NaLi2BiBr6 [R3] was studied in WC (remark: without LO-TO splitting), where its highest zone-center phonon equals 268 cm⁻¹.
Within PET-OMAD-S (machine-learned potential), AgCuAu<sub>2</sub> [Pmm2, no. 25] (remark: without LO-TO splitting) is found to have a highest zone-center phonon of 183 cm⁻¹.
lithium tetraiodoaluminate [I-4, no. 82] was studied in N12 (remark: doubtful: it relaxed to a cell whose proportions differ from the given one's by over 8%; without LO-TO splitting), where its highest zone-center phonon equals 338 cm⁻¹.
MnCo<sub>5</sub>Pd<sub>2</sub> [I4/mmm, no. 139] was studied in MACE-MPA-0 (machine-learned potential) (remark: without LO-TO splitting), where its highest zone-center phonon equals 227 cm⁻¹.
In<sub>4</sub>BSb<sub>5</sub> [Imm2, no. 44] was studied in PET-OMAD-S (machine-learned potential) (remark: without LO-TO splitting), where its highest zone-center phonon equals 518 cm⁻¹.
Within AM05, MgSe<sub>2</sub> [R-3m, no. 166] (+1.2% biaxial strain in the (0001) plane) (remark: without LO-TO splitting) is found to have a highest zone-center phonon of 274 cm⁻¹.
CsAuH2 [R-3m] was studied in PET-MAD-S 1.6 (machine-learned potential) (remark: doubtful: it relaxed to a cell whose proportions differ from the given one's by over 8%; without LO-TO splitting), where its highest zone-center phonon equals 1998 cm⁻¹.
Pb<sub>3</sub>SnSSe<sub>3</sub> [Cm, no. 8] was studied in PET-MAD-S 1.6 (machine-learned potential) (remark: without LO-TO splitting), where its highest zone-center phonon equals 183 cm⁻¹.
Sr2AlNbO6 [Fm-3m] (+3% biaxial strain in the (111) plane) was studied in DFT (PBEsol) (remark: without LO-TO splitting), where its highest zone-center phonon equals 788 cm⁻¹.
SrGa2B2N [I4/mmm] (at 5 GPa) was studied in r2SCAN meta-GGA (remark: without LO-TO splitting), where its highest zone-center phonon equals 1321 cm⁻¹.
Within DFT (PBEsol), BeZnCd<sub>4</sub>Se<sub>6</sub> [Cm, no. 8] (remark: without LO-TO splitting) is found to have a highest zone-center phonon of 454 cm⁻¹.
Within PET-OMat-S (machine-learned potential), Er<sub>4</sub>Au<sub>3</sub>Li [P4/mmm, no. 123] (remark: not the ground state; without LO-TO splitting) is found to have a highest zone-center phonon of 323 cm⁻¹.
Within r2SCAN meta-GGA, AuPbBi [P3m1, no. 156] (on the lattice of AuSnBi) (remark: without LO-TO splitting) is found to have a highest zone-center phonon of 123 cm⁻¹.
Within HSE06 hybrid DFT, dicobalt silicide [Fm-3m, no. 225] (+1% biaxial strain in the (001) plane) (remark: without LO-TO splitting) is found to have a highest zone-center phonon of 440 cm⁻¹.
Zr2GaSb3 [P-4m2] (+1.2% shear strain between [100] and [001]) was studied in DFT (PBEsol) (remark: without LO-TO splitting), where its highest zone-center phonon equals 206 cm⁻¹.
Within r2SCAN meta-GGA, K<sub>3</sub>Cu<sub>3</sub>P<sub>2</sub> [R-3m, no. 166] (remark: without LO-TO splitting) is found to have a highest zone-center phonon of 371 cm⁻¹.
MnAu<sub>5</sub> [P-62m, no. 189] (at 3 GPa) was studied in r2SCAN meta-GGA (remark: without LO-TO splitting), where its highest zone-center phonon equals 169 cm⁻¹.
Within DFT (PBEsol), BeZn2STe2 [P63mc] (-1.5% biaxial strain in the (11-20) plane) (remark: without LO-TO splitting) is found to have a highest zone-center phonon of 592 cm⁻¹.
La6MoO12 [R-3] (+0.75% biaxial strain in the (10-10) plane) was studied in r2SCAN meta-GGA (remark: without LO-TO splitting), where its highest zone-center phonon equals 715 cm⁻¹.
Within DFT (PBEsol), BaMgAg<sub>2</sub>V<sub>2</sub>O<sub>8</sub> [P-3, no. 147] (remark: without LO-TO splitting) is found to have a highest zone-center phonon of 867 cm⁻¹.
LiScNiSi [F-43m, no. 216] (-1.2% biaxial strain in the (001) plane) was studied in Hartree-Fock (remark: without LO-TO splitting), where its highest zone-center phonon equals 442 cm⁻¹.
BaMgZnGa<sub>2</sub> [I-4m2, no. 119] (+2% uniaxial strain along [110]) was studied in MACE-MPA-0 (machine-learned potential) (remark: without LO-TO splitting), where its highest zone-center phonon equals 207 cm⁻¹.
Within r2SCAN meta-GGA, BaCdF<sub>4</sub> [Cmcm, no. 63] (on the lattice of BaMgF4) (remark: without LO-TO splitting) is found to have a highest zone-center phonon of 529 cm⁻¹.
Within rVV10, L12 CrPt<sub>3</sub> [Pm-3m, no. 221] (remark: without LO-TO splitting) is found to have a highest zone-center phonon of 193 cm⁻¹.
Within r2SCAN meta-GGA, Pb2CdSn3Se6 [C2/m] (remark: without LO-TO splitting) is found to have a highest zone-center phonon of 163 cm⁻¹.
ZrV<sub>2</sub>Al<sub>2</sub> [P4/mbm, no. 127] was studied in MACE-MPA-0 (machine-learned potential) (remark: without LO-TO splitting), where its highest zone-center phonon equals 375 cm⁻¹.
MgCd<sub>2</sub>Zn<sub>2</sub>O<sub>5</sub> [Imm2, no. 44] was studied in DFT (PBEsol) (remark: without LO-TO splitting), where its highest zone-center phonon equals 561 cm⁻¹.
BaHgGa<sub>2</sub>Al [I-4m2, no. 119] was studied in HSE06 hybrid DFT (remark: without LO-TO splitting), where its highest zone-center phonon equals 226 cm⁻¹.
Ga<sub>2</sub>AlP<sub>2</sub>As [Imm2, no. 44] was studied in GFN1-xTB (tight binding) (remark: without LO-TO splitting), where its highest zone-center phonon equals 393 cm⁻¹.
Within DFT (PBEsol), Zr<sub>3</sub>CN<sub>2</sub> [P-3m1, no. 164] (remark: without LO-TO splitting) is found to have a highest zone-center phonon of 581 cm⁻¹.
Within SevenNet-l3i5 (machine-learned potential), Hf2TaNb3N6 [R32] (remark: without LO-TO splitting) is found to have a highest zone-center phonon of 651 cm⁻¹.
Y5Si2O12 [C2/m] was studied in r2SCAN meta-GGA (remark: without LO-TO splitting), where its highest zone-center phonon equals 719 cm⁻¹.